Simulation summary

HgPbS₂ [P4̄m2]; PET-OMAD-S (machine-learned potential); formation energy from the elements -0.2 eV atom⁻¹
Y₂S₃ (yttrium sulfide) [P3̄m1]; DFT-LDA; formation energy from the elements -2.2 eV atom⁻¹ [experiment: Y2S3 (P21/m): formation enthalpy -1180 kJ/mol (298 K)]
BaCN₂ (barium cyanamide) [R3̄m]; PET-OMat-S (machine-learned potential); formation energy from the elements -0.9 eV atom⁻¹ [experiment: BaCN2 (phase not stated): formation enthalpy -63.6 kcal/mol (298 K)]
Ni₃ZnAl₂ [P4/mmm]; DFT (PBEsol); formation energy from the elements -0.5 eV atom⁻¹
ScAu₄Sn [F4̄3m]; DFT (PBEsol); formation energy from the elements -0.3 eV atom⁻¹
Na2ThBr6 [P-31m]; MACE-MPA-0+D3(BJ) (machine-learned potential); formation energy from the elements -2.0 eV atom⁻¹
ordered Sc₀.₂₅In₀.₂₅Al₀.₅N [P2/m]; MACE-MPA-0 (machine-learned potential); formation energy from the elements -1.0 eV atom⁻¹
Ba3SiO5 [I4/mcm]; DFT-LDA (remark: doubtful: it includes the strain energy of another functional's geometry); formation energy from the elements -3.3 eV atom⁻¹
Nd₂BiO₂ [I4/mmm]; DFT (r2SCAN); formation energy from the elements -2.6 eV atom⁻¹
LiSnP [R3̄m]; SevenNet-0 (machine-learned potential); formation energy from the elements -0.4 eV atom⁻¹
CuNb₂O₆ (copper niobate) [P1̄]; hybrid DFT (HSE06) (remark: not the ground state); formation energy from the elements -2.3 eV atom⁻¹
ordered CuGaSe₀.₅S₁.₅ [C2]; DFT (r2SCAN); formation energy from the elements -0.7 eV atom⁻¹
CaYAgS3 [C2/m]; DFT (PBEsol); formation energy from the elements -1.6 eV atom⁻¹
Ag₂ZnPbTe₄ [I4̄]; hybrid DFT (HSE06); formation energy from the elements -0.3 eV atom⁻¹
ScCu₄In [F4̄3m]; DFT-LDA (remark: doubtful: it includes the strain energy of another functional's geometry); formation energy from the elements -0.3 eV atom⁻¹
CsCaCuSe₂ [Cmme]; DFT (r2SCAN); formation energy from the elements -1.3 eV atom⁻¹
ScWN₃ [Pmc2₁]; PET-MAD-S 1.6 (machine-learned potential); formation energy from the elements -1.1 eV atom⁻¹
LaYCu₂O₄ [P6̄m2], 2/2 superlattice; DFT (PBEsol); formation energy from the elements -2.3 eV atom⁻¹
Co₃PdN [Pm3̄m]; hybrid DFT (HSE06); formation energy from the elements -0.2 eV atom⁻¹
LiYS₂ [R3̄m]; DFT (r2SCAN); formation energy from the elements -2.1 eV atom⁻¹
Ga₄BAs₃Sb₂ [R3m]; DFT (PBEsol); formation energy from the elements 0.0 eV atom⁻¹
YCO3F [P-62m]; DFT (PBEsol); formation energy from the elements -2.7 eV atom⁻¹
Na₃HF₂ [Immm]; SevenNet-0 (machine-learned potential); formation energy from the elements -1.8 eV atom⁻¹
ordered Ge₀.₆Sn₀.₄Se₀.₂Te₀.₈ [I4mm]; DFT (PBEsol); formation energy from the elements -0.2 eV atom⁻¹